Simulation summary

- BaCaY4O8 in #216: HSE formation energy from the elements -3.44 eV/atom
- Ba3SiO5 in #215: r2SCAN+D3(BJ) formation energy from the elements -3.12 eV/atom
- HfTiCu in #129: PET-MAD-S 1.6 (machine-learned potential) formation energy from the elements -0.13 eV/atom
- BaCaZnBi2 in #36: r2SCAN+SOC (remark: doubtful: it includes the strain energy of another functional's geometry) formation energy from the elements -0.86 eV/atom
- Tl2InTiCl6 in #148: r²SCAN formation energy from the elements -1.45 eV/atom
- Mo2Ru5 in #166: GGA-PBEsol formation energy from the elements 0.15 eV/atom
- Pt4Al5In in Cm: HSE formation energy from the elements -1.06 eV/atom
- InGa2N3 in #31: LDA (remark: doubtful: it includes the strain energy of another functional's geometry) formation energy from the elements -0.70 eV/atom